[r2SCAN+rVV10] AlGaSb2 [P-4m2], W substituting for Al, an ordered alloy (remark: this charge state isn't settled): nearest-neighbour W–Sb distance, charge state 0 = 2.64 angstrom, off-center displacement of W (charge state 0) = 0.03 angstrom